Simulation summary

| crystal | case | method | remark | result |
|---|---|---|---|---|
| TaNaOCl4 | neutral Na vacancy in a sheet, 28-atom simulation cell | r2SCAN | - | vertical height h between the lowest and highest atoms 3.428 Å; average outward relaxation of the first-neighbor shell around the defect 0.049 Å; greatest distance moved by any host atom 0.319 Å |
| InSb5Se4Te5 | neutral In-on-Te antisite (site 3 of 5) in a sheet, 30-atom cell | r2SCAN | - | vertical height h between the lowest and highest atoms 8.437 Å; average outward relaxation of the first-neighbor shell around the defect -0.082 Å; greatest distance moved by any host atom 0.502 Å |
| Pt3V2S3Se7 | neutral Se vacancy (site 6 of 7) in a sheet, 30-atom simulation cell | r2SCAN | - | vertical height h between the lowest and highest atoms 3.427 Å; average outward relaxation of the first-neighbor shell around the defect 0.001 Å; greatest distance moved by any host atom 0.660 Å |
| Ga4TeSeS2 | neutral Ga vacancy (next to 1 Ga, 2 S and 1 Te) in a sheet, 32-atom cell | PBEsol | - | vertical height h between the lowest and highest atoms 5.220 Å; average outward relaxation of the first-neighbor shell around the defect -0.313 Å; greatest distance moved by any host atom 1.556 Å |
| AlSCl | neutral Cl-on-S antisite in a sheet, 36-atom cell | r2SCAN | - | vertical height h between the lowest and highest atoms 3.209 Å; average outward relaxation of the first-neighbor shell around the defect 0.253 Å; greatest distance moved by any host atom 0.255 Å |
| Ga2In6TeSe7 | neutral Ga-on-Se antisite (site 4 of 7) in a sheet, 32-atom simulation cell | r2SCAN | - | vertical height h between the lowest and highest atoms 5.443 Å; average outward relaxation of the first-neighbor shell around the defect 0.171 Å; greatest distance moved by any host atom 0.258 Å |
| Ba2AuP | (110) film, about 8 Å thick (on the ordered crystal's own axes), with Sb for the outermost P | PBEsol | - | vertical height h between the lowest and highest atoms 5.818 Å; first-neighbor distance from a substitutional site to the film's host atoms 3.390 Å |
| HfSn2S2Se4 | neutral S vacancy in a sheet, 27-atom cell | HSE06 | - | vertical height h between the lowest and highest atoms 3.506 Å; average outward relaxation of the first-neighbor shell around the defect 0.164 Å; greatest distance moved by any host atom 0.583 Å |
| SnTeS4 | neutral Te vacancy in a sheet, 36-atom simulation cell | r2SCAN | - | vertical height h between the lowest and highest atoms 3.195 Å; average outward relaxation of the first-neighbor shell around the defect 0.165 Å; greatest distance moved by any host atom 0.396 Å |
| Sn3S4Se2 | neutral Se vacancy in a sheet, 27-atom simulation cell | r2SCAN | - | vertical height h between the lowest and highest atoms 3.562 Å; average outward relaxation of the first-neighbor shell around the defect 0.081 Å; greatest distance moved by any host atom 0.571 Å |
| CdCl2 | neutral Cl vacancy in a sheet, 36-atom simulation cell | r2SCAN | - | vertical height h between the lowest and highest atoms 3.036 Å; average outward relaxation of the first-neighbor shell around the defect -0.096 Å; greatest distance moved by any host atom 0.173 Å |
| Sn2GeS2Se4 | Bi-for-Sn substitution in a sheet, doped with 7.14% bismuth | r2SCAN | - | vertical height h between the lowest and highest atoms 3.138 Å; average distance from the dopant site to its 6 nearest neighbors 2.766 Å; ΔA_atom/A_atom 0.538 % |
| AlB2N3 | O-for-N substitution in a sheet, doped with 16.7% oxygen | HSE06 | - | vertical height h between the lowest and highest atoms 0.939 Å; average distance from the dopant site to its 2 nearest neighbors 1.466 Å; ΔA_atom/A_atom -2.390 % |
| GeAs2 | neutral As vacancy (site 4 of 4) in a sheet, 48-atom simulation cell | HSE06 | - | vertical height h between the lowest and highest atoms 5.864 Å; average outward relaxation of the first-neighbor shell around the defect -0.519 Å; greatest distance moved by any host atom 0.660 Å |
| La2SeSTe4 | neutral Se vacancy in a sheet, 32-atom simulation cell | r2SCAN | - | vertical height h between the lowest and highest atoms 8.971 Å; average outward relaxation of the first-neighbor shell around the defect 0.090 Å; greatest distance moved by any host atom 0.152 Å |
| Au4Nb | film, in (0001) orientation,, ~12 Å slab cut parallel to the {111} planes of the cubic parent structure | PBEsol | doubtful | vertical height h between the lowest and highest atoms 9.442 Å |